First-principles data

| formula | symmetry | method | bulk modulus B0 [GPa] |
|---|---|---|---|
| Eu₂Zn₃In | Cm | PET-OMat-S (machine-learned potential) | 41 |